When a neutral vacant Au site (VAu) in Hf2ZrIrAu2Al3 (Amm2) (36-atom cell) is calculated with OFR2, the density of states within about 0.4 eV of the Fermi energy is 0.563 states/eV per atom.
When NiS (P42/mmc) is calculated with r2SCAN meta-GGA, the density of states within about 0.4 eV of the Fermi energy is 0.467 states/eV per atom.
When N replacing S (NS) (next to 1 Hf and 2 Sn) in Hf2NbSnS8 (P2/m) (1 in 16) is calculated with r2SCAN+D3(BJ), the density of states within about 0.4 eV of the Fermi energy is 0.187 states/eV per atom.
We ran r2SCAN meta-GGA on Zr replacing Ga (ZrGa) in Cr2GaC MAX phase (P63/mmc) (12.5% Zr) and found that its density of states within about 0.4 eV of the Fermi energy is 0.768 states/eV per atom.
We ran DFT (PBEsol) on a neutral Sn-on-Pd antisite (SnPd) (site 5 of 5) in TiPd12Sn3 (P4/mmm) (32-atom cell) and found that its density of states within about 0.4 eV of the Fermi energy is 0.387 states/eV per atom.
We ran BEEF-vdW on Nb substituting for Ti (site 1 of 2) in Ti3Rh (Cmcm) (1 in 24) and found that its density of states within about 0.4 eV of the Fermi energy is 1.059 states/eV per atom.
We ran r2SCAN meta-GGA on Cd4Ge4As7P (R3m) and found that its density of states within about 0.4 eV of the Fermi energy is 0.234 states/eV per atom.
When Ga replacing Al (GaAl) (11-fold site) in IrAl3 (P63/mmc) (4.17% Ga) is calculated with DFT (PBEsol), the density of states within about 0.4 eV of the Fermi energy is 0.225 states/eV per atom.
When a neutral vacant Pd site (VPd) in ZrCo4Pd (F-43m) (24-atom cell) is calculated with HSE06 hybrid DFT, the density of states within about 0.4 eV of the Fermi energy is 0.374 states/eV per atom, the near-EF spin polarization is -5.41 %, the total spin magnetic moment of the cell is 26.07 μB and the largest single-site spin moment (m_max) is 2.016 μB.
We ran r2SCAN meta-GGA on Co replacing Rh (CoRh) in Fe7Rh (Im-3m) (1 in 4) and found that its density of states within about 0.4 eV of the Fermi energy is 0.644 states/eV per atom, its near-EF spin polarization is -57.21 %, its total spin magnetic moment of the cell is 80.61 μB and its largest single-site spin moment (m_max) is 2.925 μB.
When Re substituting for Y in AlB2-type YB2 (P6/mmm) (1 in 18) is calculated with HSEsol, the density of states within about 0.4 eV of the Fermi energy is 0.220 states/eV per atom.
We ran DFT (PBEsol) on Fe2ZnAl (I-4m2) and found that its density of states within about 0.4 eV of the Fermi energy is 0.697 states/eV per atom, its near-EF spin polarization is -35.31 % and its largest single-site spin moment (m_max) is 2.177 μB.